First-principles data

| Crystal | Space group | System | experiment | Functional | Remark | Result |
|---|---|---|---|---|---|---|
| antifluorite lithium telluride | Fm-3m | - | - | HSE06 | - | computed band-gap energy 3.18 eV |
| NaBaCaGaS4 | I-4 | - | - | r2SCAN | - | crystal density 3.24 g/cc; cohesive energy 4.18 eV per atom |
| La4Sc3AlO12 | P-1 | - | - | r2SCAN, of the electrons alone, at long wavelengths | - | birefringence Δn 0.042; refractive index 2.141 |
| Co5Si9P | I-4 | - | - | r2SCAN | - | volume per atom 12.4 Å3/atom |
| BaFeO3 | P6_3/mmc | - | BaFeO3 (perovskite type): density = 6.303 g/cm³ (X-ray cell volume) | r2SCAN | - | crystal density 6.22 g/cc; energy relative to the most stable decomposition products 38 meV atom⁻¹; cohesive energy 5.27 eV per atom; total density of states (TDOS) at EF 0.08 per eV per atom |
| Y2Bi4O8Te | P4/mmm | temperature: 900, bands: hse06, carriers: electrons, doping: 19 | - | strained cells' stresses (r2SCAN) | - | longitudinal modulus used as AMSET input 102 GPa |
| CuFe2InSe4 | I-42m | - | - | PBEsol+U, on the structure from r2SCAN+U, of the electrons alone, at long wavelengths | - | birefringence Δn 0.126; refractive index 3.107 |
| Zn3Zr2TiN6 | P31m | - | - | r2SCANh | - | computed band-gap energy 2.77 eV |
| Mg8CuAg7Sb8 | F-43m | - | - | r2SCAN+rVV10 | - | crystal density 6.16 g/cc; energy relative to the most stable decomposition products 21 meV atom⁻¹; cohesive energy 2.89 eV per atom; total density of states (TDOS) at EF 0.11 per eV per atom |
| LuZnF5 | C2/c | - | - | r2SCAN | - | crystal density 5.35 g/cc; energy relative to the most stable decomposition products 121 meV atom⁻¹; cohesive energy 4.96 eV per atom |
| Zr2TiN | Immm | - | - | r2SCAN | - | crystal density 5.99 g/cc; energy relative to the most stable decomposition products 31 meV atom⁻¹; cohesive energy 6.25 eV per atom; total density of states (TDOS) at EF 0.60 per eV per atom |
| ThZr6Ni7In3PbBi3 | R3 | - | - | HSE06 | - | computed minimum direct band gap 0.72 eV |
| ordered HgAs1.5P0.5 | P2_12_12_1 | - | - | HSE06 | - | computed band-gap energy 0.84 eV |
| NaLi2Sn | Fm-3m | compare: mixture | - | PBEsol | - | PBEsol equilibrium volume 20.07 Å3/atom; energy of formation ΔEf (GGA-PBEsol) -0.308 eV per atom |
| Be3PtTe4 | P4_2/mmc | - | - | HSE06 | - | computed band-gap energy 1.77 eV |
| Cs2SnCl4 | I4/mmm | - | - | the Bethe-Salpeter equation for an X-ray absorption spectrum (on r2SCAN's bands) | at one of Cl's 2 sites | Bethe–Salpeter Cl 1s photoabsorption cross section at the lowest-energy peak 0.22 Mb |